When Na2Rh (space group Fm-3m, cubic) (at p = 3 GPa) is calculated with PBEsol+DMFT, the calculated band gap is 0.00 eV. When BrCl5Ge2Sr (space group Cm, monoclinic) is calculated with rVV10 (remark: doubtful: the cells may differ in a second way, such as a distortion that only some of them made, so their differences needn't come from the stated change), the calculated band gap is 2.48 eV.